DFT results

1. amorphous GeS2 network, reaction Ge-S + HCl → Ge-Cl + H-S of one molecule with one Ge-S bond, for one 2.35 Å Ge–S bond chosen for its low-energy transition state, attacked Ge coordinated by 2 S, leaving S by 2 Ge, Ge–S–Ge angle 83°: r2SCAN on r2SCAN+rVV10 geometries (remark: barely checked against measurements; a learned potential made the glass; probably about 0.2 eV too low, to judge by coupled cluster on molecules; the attacked bond doesn't fully break) E_TS (vs. free gas + empty glass) 0.16 eV
2. amorphous SiO_x (x = 1.5) in a supercell of composition Si44O66, reaction Si-Si + HCl → Si-Cl + H-Si of one molecule with one Si-Si bond, on average for 3 bonds taken as representative: PBE0-D3(BJ) on r2SCAN+rVV10 geometries (remark: barely checked against measurements; the glass is a bond-switching model; probably about 0.2 eV too low, to judge by coupled cluster on molecules; many such bonds gave no path) E_TS (vs. free gas + empty glass) 1.81 eV, reaction barrier measured from the molecule's most stable state beside the bond 1.67 eV
3. amorphous La2Si2O7 network, reaction Si-O + H2 → Si-H + H-O of one molecule with one Si-O bond, attack on Si with 4 O ligands, at one bond of length 1.59 Å selected for a low TS, leaving O attached to 1 Si and 2 La at 94° and 114° relative to the bond: rev-vdW-DF2 on r2SCAN+rVV10 geometries (remark: barely checked against measurements; a learned potential made the glass; other bonds change too; probably about 0.2 eV too low, to judge by coupled cluster on molecules; the search is unsure in glasses with a metal; the attacked bond doesn't fully break) E_TS (vs. free gas + empty glass) 1.30 eV, reaction barrier measured from the molecule's most stable state beside the bond 1.33 eV
4. Si32C16O48H32 supercell representing OSG (SiCOH) with one CH2 bridge per three oxygen bridges, reaction Si-C + H2S → Si-SH + H-C of one molecule with one Si-C bond, one typical bond, r = 1.84 Å, θ(Si–C–X) = 110°/110°/110°, nearest neighbors of attacked Si: 3 O and 1 C, of leaving C: 2 H and 2 Si: r2SCAN on r2SCAN+rVV10 geometries (remark: barely checked against measurements; the glass is a bond-switching model; other bonds change too; probably about 0.2 eV too low, to judge by coupled cluster on molecules) E_TS (vs. free gas + empty glass) 2.85 eV, reaction barrier measured from the molecule's most stable state beside the bond 3.09 eV